Calculated properties

Q: What does rev-vdW-DF2 give for CH3NH2 adsorbed on Al-terminated Ni2Al3(10-11) (remark: this method missed its lab check on binding energies)?
A: The ΔG of adsorption at 200 °C and a pressure of 10 Pa, harmonic adsorbate model is -0.06 eV, the ΔG of adsorption at 300 °C and a pressure of 10 Pa, harmonic adsorbate model is 0.18 eV and the ΔG of adsorption at 400 °C and a pressure of 10 Pa, harmonic adsorbate model is 0.42 eV.